## aqueous-phase H2F3⁻-induced scission of the silicon–oxygen bond in Si(OH)3-OPO(OH)2 (a cluster representing phosphorus-doped silica glass), 3 further explicit waters, etchant at 1 mol/L, associative path
ωB97M-V/C-PCM//B3LYP-D4 results
remark: this method missed its lab check
Gibbs energy of the product complex relative to the separated reactants (25 °C): -36.4 kJ/mol

## aqueous reaction in which F⁻ breaks the Ge-Ge bond of the Ge model cluster Ge(GeH3)(OH)2-GeH3, 6 further explicit waters, etchant at 1 mol/L, associative path
PBE0-D3(BJ)/SMD//B3LYP-D4 results
remark: this method missed its lab check
Gibbs energy of the product complex relative to the separated reactants (25 °C): 43.0 kJ/mol

## cleavage of the Ga–Sb bond by HF in water for the Ga(OH)2(H2O)-SbH2 cluster model of GaSb, 3 further explicit waters, etchant at 1 mol/L, a path on which the metal first binds the new group
r2SCAN-D4/SMD//B3LYP-D4 results
remark: this method missed its lab check; includes the metal's uptake of water; the metal may hold too few waters
Gibbs energy of the product complex relative to the separated reactants (25 °C): -11.7 kJ/mol

## the aqueous cleavage of the Ge-O bond of Ge(OH)3-OGe(OH)3 (a cluster model of GeO2) by HF, 6 further explicit waters, etchant at 1 mol/L, associative path
ωB97M-V/C-PCM//B3LYP-D4 results
remark: this method missed its lab check
Gibbs energy of the product complex relative to the separated reactants (25 °C): 15.5 kJ/mol